Calculated properties

At the PW6B95-D3(BJ)//ωB97X-D3(BJ) level, the gas-phase protolysis RuCl4 + CH3CH(CH3)OH → Ru(CH3CH(CH3)O)Cl3 + HCl (remark: the same calculation in ωB97M-V missed its lab check on transition metals' reaction enthalpies; a ground state's spin is unsure) shows a ΔH$_{rxn}$ at 298 K of 12.2 kJ/mol.
At the PBEsol level, the band of the scissor of NH2 bonded to Si (mixed with the scissor of NH2 bonded to Hf and Si; one mode per cell) at the reacting site after the step N-H* + N-HfCl3* → (N)2HfCl2* + HCl (earlier: HfCl4 binds at N-H and loses Cl as HCl) on β-Si3N4(0001) with 6.0 NH2 and 6.0 NH per nm² (1.5 nm² cell) (remark: not checked against measurements; another conformer than in r2SCAN+rVV10; the product may have lower forms; rough, from few k-points) shows a total in-plane IR intensity per cell (both components added) of 40 km/mol.
At the G0W0@ωB97X-D3(BJ)//ωB97X-D3(BJ) level, gaseous MoOBr2 (name: dibromooxomolybdenum) (remark: not checked against measurements) shows an ionization energy of occupied level 1, counted from the highest, degenerate levels grouped of 9.3 eV, an ionization energy of occupied level 2, counted from the highest, degenerate levels grouped of 10.0 eV, an ionization energy of occupied level 3, counted from the highest, degenerate levels grouped of 11.1 eV, an ionization energy of occupied level 4, counted from the highest, degenerate levels grouped of 11.5 eV, an ionization energy of occupied level 5, counted from the highest, degenerate levels grouped of 11.5 eV and an ionization energy of occupied level 6, counted from the highest, degenerate levels grouped of 12.0 eV.
According to r²SCAN, an H atom (neighbours Ga at 1.66 Å (which has 4 O), In at 1.87 Å (5 O); nearest O at 2.34 and 2.43 Å) at interstitial H (charge -1; as H on metal; nearest metals Ga at 1.7 Å, In at 1.9 Å, Zn at 2.8 Å, Zn at 2.9 Å and Zn at 3.2 Å) in a-InGaZnO (In:Ga:Zn = 1:1:2) (remark: such values missed their lab check, which had only other elements; a learned potential made the glass; usually not the lowest form at this charge) has a ²H quadrupole coupling C_Q (eQV_zz/h) of 0.091 MHz and a quadrupole asymmetry parameter η of 0.05.
According to PBEsol on HSE06 geometries, the B$_{N}$–Al$_{B}$ center in h-BN (space group P6$_3$/mmc) (at the measured lattice, charge -1, spin 1/2, about Cs symmetry, nucleus: N with 3 B at 1.42 to 1.53 Å, 2.62 Å from the atom with the most spin, mean of 2 alike) has a ¹⁴N isotropic hyperfine coupling constant of 5.88 MHz, a ¹⁴N anisotropic hyperfine constant b (A∥ = a + 2b) of 1.40 MHz, a ¹⁴N NQCC of -0.68 MHz and a spin density integrated over the atom's Voronoi cell of 0.026 electrons.
At the harmonic transition-state theory on rev-vdW-DF2 level, the surface reaction CHC(O)CHC(O)O* + O* ⟶ CC(O)CHC(O)O* + OH* on the Rh(100) slab (remark: this method missed its lab check on barriers) shows a log10 of the forward rate coefficient in s⁻¹ per surface site at 200 °C, for unit coverages of the reactants of 2.3, a log10 of the forward rate coefficient in s⁻¹ per surface site at 300 °C, for unit coverages of the reactants of 4.1, a log10 of the forward rate coefficient in s⁻¹ per surface site at 400 °C, for unit coverages of the reactants of 5.4 and a log₁₀(k_−1/s⁻¹), reverse step, per site with θ = 1 for each reacting adsorbate, T = 300 °C of 3.0.
According to r2SCAN+rVV10, one adsorbed Nb atom on an Cu(111) substrate has a shortest distance to an Cu atom at the transition state of the lowest-barrier hop of 2.46 Å, a saddle-point height over the outermost atom of the clean surface, lowest-energy hopping path of 1.95 Å, a net atomic charge from Bader analysis at the saddle of the easiest hop of 0.64 e and a magnitude of the adatom's Hirshfeld magnetic moment (spin only) at the easiest hop's transition state of 2.87 Bohr magnetons.
At the r²SCAN level, Mo_Si at the CoSi$_2$(111)/Ru(0001) coincidence interface (Si-terminated CoSi$_2$) (substituted for Si at a distance of 2.5 Å from the interface, solute areal density 1/(0.86 nm²), lattice-matched with 7:13 surface cells at a relative rotation of 5.2°, Ru lattice strained 2% and 2%) (remark: not checked against measurements; an idealized interface, with no sites tried inside the Ru) shows a bulk-to-segregation-site energy difference for the solute, substitutional in bulk CoSi$_2$ as reference (negative = exothermic segregation) of 0.20 eV.
According to one-shot HSE06 on r2SCAN+rVV10 orbitals and geometries, a free-standing (101) film of 6 cation layers cut from tetragonal (P42/nmc) ZrO2 (indexed on a 3.6 × 3.6 × 5.2 Å cell, bare, doped with 2 Nd for Zr and 1 O vacancy per 45 Å² cell, dopants in the outermost cation layer) (remark: not checked against measurements) has an E$_{sol}$(Nd), hexagonal Nd$_2$O$_3$ consumed, monoclinic ZrO$_2$ released of -1.008 eV per Nd.
According to G0W0@ωB97X-D3(BJ)//ωB97X-D3(BJ), gaseous SF4Br (name: bromotetrafluorosulfur) (remark: not checked against measurements; a species has a lower, rearranged form) has an ionization energy of occupied level 19, counted from the highest, degenerate levels grouped of 37.3 eV, an ionization energy of occupied level 20, counted from the highest, degenerate levels grouped of 38.3 eV and an ionization energy of occupied level 21, counted from the highest, degenerate levels grouped of 40.0 eV.
According to HSE06-D3(BJ)//r2SCAN+rVV10 with a ωB97M-V cluster correction, the etch step (*O)SiF3 + Cl2(g) → *OCl + SiClF3(g) (Cl2 breaking the last Si-O back bond; once the site has reacted with 2 HF) on (101) face of α-cristobalite SiO$_2$ carrying 4.9 NH$_2$ per nm² (1.63 nm² slab model) (remark: not checked against measurements; the surface is metastable, as it has a lower form) has an energy change on adsorption of the intact reactant (negative if bound) of -0.41 eV, an overall reaction energy (isolated reactants to isolated products) of 1.57 eV, an adsorbed product complex energy with respect to the isolated reactants of 1.25 eV and a desorption energy of the gas-phase product of 0.33 eV.
According to r²SCAN, brittle cleavage on a (10$\bar{1}$0) plane containing an interstitial hydrogen layer in GaN (space group P6$_3$mc) (wurtzite, 6.04 H atoms/nm² (1 per primitive surface cell), charge-neutral supercell, cleaved across an interlayer spacing of 1.84 Å, both faces terminated by Ga and N) has a rigid decohesion energy at an opening of 0.25 Å of 0.260 J m-2, a rigid decohesion energy at an opening of 0.45 Å of 0.642 J m-2, a rigid decohesion energy at an opening of 0.65 Å of 1.025 J m-2, a rigid decohesion energy at an opening of 0.9 Å of 1.385 J m-2, a rigid decohesion energy at an opening of 1.4 Å of 1.602 J m-2 and a rigid decohesion energy at an opening of 2.2 Å of 1.649 J m-2.
At the PBEsol on rescaled r2SCAN geometries level, Ar trapped at a vacancy of Au in AuAl2 (space group Fm-3m) (Ar next to 8 Al, including the vacancy's formation, Ar taken from Ar gas, removed Au referred to the pure element) (remark: not checked against measurements) shows a solution energy without ZPE correction of 6.80 eV and an impurity solution energy after r2SCAN zero-point correction of 6.82 eV.
According to LAK on r2SCAN geometries, an O atom (bonded to 3 Zn; 2.75 Å from the defect) at an O vacancy with one H 3.8 Å away (charge -1; as H on metal; the missing O was bonded to 2 Ga and 1 Zn; the metals nearest to the vacant site are Zn at 1.7 Å, Ga at 1.8 Å, Zn at 2.1 Å, Zn at 2.4 Å and Zn at 2.8 Å) in amorphous Ga-Zn oxide (Ga:Zn = 1:2) (remark: such values missed their lab check; a learned potential made the glass; metals trap two of the electrons, and in HSE06 such forms are almost never as stable as charge +1) has a C_Q(¹⁷O) of 4.96 MHz.
At the rev-vdW-DF2//r2SCAN+rVV10 level, the reaction BH3(g) + H* → BH2* + H2(g) (exchange with a surface group; the two bonds swap partners) at a surface Si atom on H-covered Si(001)-2×1, with one C atom just under the site (2.36 nm² cell) (remark: not checked against measurements; a barrierless path may exist; a higher saddle may lie on the way; the saddle covers only a later part of the step; the saddle covers only part of the step; the saddle may be that of another motion) shows a reverse activation barrier measured from the adsorbed final state of 0.16 eV.
According to HSE06, the point defect Li$_{i}$ in ordered Hf$_{0.5}$Zr$_{0.5}$O$_2$ (space group P2$_1$) (chemically ordered alloy) (remark: the carriers may be the host's own; a lower state may be missing; this method missed its lab check on levels) has an emission bandwidth at room temperature for hole capture by a center of charge 0 of 0.66 eV.